DFT results

crystal; symmetry; system; method; remark; result
trigonal In6PAs4Sb; P3m1; uniaxial strain ∥ [0001]: +1.2%; GFN1-xTB (tight binding); -; "strain energy Es 0.717 meV atom⁻¹; σ (uniaxial, tension positive) 0.683 GPa"
tetragonal Ga2BiLaO6; I-42m; -; r²SCAN+rVV10; -; CBM effective mass 0.36 m0
cubic CaF2; Fm-3m; ε_biax = -0.5% in the (111) plane; DFT-LDA; -; "harmonic mean of the directional hole effective masses 1.796 m0; strain energy Es 0.270 meV atom⁻¹; direction-averaged in-plane stress σip (positive for tension) -0.782 GPa"
tetragonal ordered HgSe0.8Te0.2; I-4m2; -; DFT (PBEsol); -; formation enthalpy -0.18 eV/atom
tetragonal TiRuBi2O6; P4/mmm; -; SevenNet-l3i5 (machine-learned potential); -; average volume per atom 12.5 Å3/atom
orthorhombic Mo5Ta3Si8; Pmm2; -; DFT (PBEsol); -; electronic DOS in a window of about ±0.4 eV centered on the Fermi energy 0.515 states/eV per atom
orthorhombic Nb3HfO8; Immm; P = 12 GPa; rSCAN; -; electronic DOS in a window of about ±0.4 eV centered on the Fermi energy 0.416 states/eV per atom
hexagonal AlGaIn2S6; P-6m2; P = 1.5 GPa; LAK; doubtful; harmonic mean of the directional hole effective masses 1.153 m0
rhombohedral Nb4HfC5; R-3m; -; DFT (PBEsol); -; formation enthalpy -0.72 eV/atom
monoclinic SiCO4; P2_1; ε_biax = +1.6% in the (010) plane; r2SCAN meta-GGA; -; "cell parameter a 4.427 Å; b 7.429 Å; c 4.553 Å; mass density 2.641 g cm⁻³; average distance from each atom to its closest neighbor 1.415 Å; shortest C nearest-neighbour distance 1.364 Å"
trigonal Al6V3Hf3C10; P-3m1; -; DFT (PBEsol); -; electronic DOS in a window of about ±0.4 eV centered on the Fermi energy 0.225 states/eV per atom
InS; -; atomically thin sheet; DFT (PBEsol); -; EA 3.85 eV